Computed values

* gaseous ZnH(CF3), name: hydrido(trifluoromethyl)zinc: G0W0@ωB97X-D3(BJ)//ωB97X-D3(BJ) (remark: not checked against measurements) vertical ionization energy from occupied level 8 (counted from the HOMO, degenerate levels as one) 19.3 eV, vertical ionization energy from occupied level 9 (counted from the HOMO, degenerate levels as one) 19.5 eV, vertical ionization energy from occupied level 10 (counted from the HOMO, degenerate levels as one) 22.9 eV, vertical ionization energy from occupied level 11 (counted from the HOMO, degenerate levels as one) 37.5 eV, vertical ionization energy from occupied level 12 (counted from the HOMO, degenerate levels as one) 40.0 eV
* an O vacancy near the interface of HfO2 on Ge(001), 0.4 Å into the amorphous HfO2 from interface 1, the upper (001) face of Ge against HfO2, at a site bonded to 2 Ge + 1 Hf: HISS (remark: one site in one model; one charge is only metastable; the same calculation in HSE06 missed its lab check) E_t − E_v (0/-2), Ge 1.17 eV
* Ru(0001) with no preadsorbed species, band of the symmetric Ru-Al stretch of Al bonded to three Ru (one mode per cell) at the reacting site after the step AlMe2* → AlMe* + Me* (earlier: AlMe3 monomer dissociates at its bond to Me), 1.0 nm² cell: r2SCAN+rVV10 (remark: not checked against measurements; one Me had left the Al atom beforehand, which the equation doesn't show; the product may have lower forms) infrared band strength per cell for out-of-plane polarisation 0.2 km/mol
* amorphous 1:2:1 indium-gallium-zinc oxide, O atom (bonded to 2 Ga and 1 Zn; 3.19 Å from the defect) at an O vacancy (charge +2; the missing O was bonded to 2 Ga and 1 Zn; nearest metals Ga at 1.9 Å, Zn at 2.3 Å, Ga at 2.6 Å, Zn at 3.2 Å and Zn at 3.2 Å): r2SCAN (remark: such values missed their lab check; a learned potential made the glass) NQCC C_Q for ¹⁷O 5.72 MHz, η (EFG) 0.05
* zinc-blende ZnS(110), with one H2S for each top Zn, a third of them split into SH and H, reaction S-H* + SiMe3(NMe2) → S-SiMe3* + HNMe2 (first ligand exchange), 1.22 nm² cell: ωB97M-V//r2SCAN+rVV10 (remark: not checked against measurements; a more strongly bound state lies off this path; the reference surface relaxed to a lower form) reactant adsorption energy (negative if bound) -0.56 eV
* low-cristobalite SiO2(101) with 4.9 single silanol groups per square nanometre, reaction O-SiMe3* + Zr(NMe2)4 → O-Zr(NMe2)3* + SiMe3(NMe2) (inhibitor's displacement; following O-H* + SiMe3(NMe2) → O-SiMe3* + HNMe2; the grafted Si is bonded to one O of the surface), 1.63 nm² cell: HSE06-D3(BJ)//r2SCAN+rVV10 (remark: not checked against measurements; other bonds change too) E_rxn (separated products vs. separated reactants) -1.91 eV, E_rxn with the gaseous product still adsorbed, relative to the separated reactants -1.25 eV
* free-standing Hf0.5Zr0.5O2 slab (parent phase: polar orthorhombic Pca21, orientation: (101), cation layers: 8), polar axis c, Hf and Zr in alternate planes, with 1 × (F⁻ added on the positive face and H⁺ added on the negative face) per 37 Å² cell: r2SCAN on r2SCAN+rVV10 geometries (remark: not checked against measurements; the bare film is only metastable) reaction energy relative to the bare film per pair of charges added to the surfaces, with uptake of HF (negative if favorable) -3.691 eV
* subsurface interstitial H under the ferromagnetic Ni(111) surface, the most weakly bound atom of an adsorbed layer of 10.5 H atoms/nm² (5 per cell), with the others left on the surface, most stable site up to 2.15 Å deep: RPBE on rescaled rev-vdW-DF2 geometries (remark: the same calculation in rev-vdW-DF2 missed its lab check on pure metals) energy referenced to hydrogen adsorbed on the surface 0.54 eV
* Zr single atom on a free-standing 1H-WS2 monolayer with a single O-for-S substitution in the top S layer: RPBE on r2SCAN+rVV10 geometries (remark: the same calculation in r2SCAN+rVV10 missed its lab check) E_TS (through-sheet penetration, free atom = 0) 1.27 eV, energy relative to an adatom on the pristine sheet at the transition state for passing through 3.03 eV
* In2O3 (amorphous), O atom (bonded to 4 In; 2.63 Å from the defect) at interstitial H (charge -1; as a hydroxyl; nearest metals In at 2.5 Å, In at 2.6 Å, In at 2.8 Å, In at 2.9 Å and In at 3.3 Å): r2SCAN (remark: such values missed their lab check; a learned potential made the glass; it may ionize in a larger cell; metals trap two of the electrons, and in HSE06 such forms are almost never as stable as charge +1) NQCC C_Q for ¹⁷O 4.16 MHz, η (EFG) 0.19
* the gas-phase dissociative ionization e⁻ + Fe(CO)4(PF3) → Fe(CO)3(PF3) + CO⁺ + 2 e⁻: ωB97M-V//ωB97X-D3(BJ) (remark: not checked against measurements; the double hybrid and the other functionals disagree; a ground state's spin is unsure) 0 K thermochemical threshold energy 15.60 eV
* interstitial H in a non-crystalline In-Ga-Zn mixed oxide (In:Ga:Zn = 1:1:2 by moles of metal), 162-atom sample no. 1, Fermi level at the conduction band minimum, against ½H2: HISS (remark: a learned potential made the glass; not checked against measurements) formation energy of the most favorable site in the +1 charge state -0.96 eV
* MoO2F2 adsorbed on the Mo(110) surface precovered with 14.3 × 10^14 Al atoms/cm², 1.12 nm² cell: rev-vdW-DF2 (remark: an adsorbed state may be short-lived; it may split as it lands) shortest interfacial Mo–Al bond, adsorbate Mo to surface Al 2.57 Å, shortest interfacial F–Al bond, adsorbate F to surface Al 1.85 Å, shortest interfacial O–Al bond, adsorbate O to surface Al 1.84 Å, largest Mo-F bond length inside the adsorbate 2.20 Å, largest Mo-O bond length inside the adsorbate 2.13 Å
* O vacancy near the interface of monoclinic-phase ZrO2(001) on an amorphous SiO2 layer, 1.8 Å into the monoclinic ZrO2 from interface 2, at a site bonded to 3 Zr: HISS (remark: one site in one model; not converged with the cell's size; the same calculation in HSE06 missed its lab check) (+2/+1) charge transition level above the VBM of monoclinic ZrO2 4.76 eV
* reaction Cu(hfac)(cod)(g) + Zn(C2H5)2(g) → Cu(s) + Zn(C2H5)(hfac)(g) + cod(g) + 1/2 C2H4(g) + 1/2 C2H6(g), cod: 1,5-cyclooctadiene, hfac: hexafluoroacetylacetonate: rev-vdW-DF2 (remark: this method missed its lab check, putting depositions too far uphill) ΔE_rxn (electronic) -0.71 eV, reaction free energy at 200 °C with each gas at 1 bar -1.49 eV, reaction free energy at 300 °C with each gas at 1 bar -1.65 eV, reaction free energy at 400 °C with each gas at 1 bar -1.81 eV
* uncharged aqueous species [VO(C3H2O4)(H2O)3], distorted octahedral, doublet, ligand bound by 2 carboxyl O; ligand, in any protonation state: malonate: B3LYP-D4/C-PCM with no outer waters maximum harmonic frequency ω_max 3835 1/cm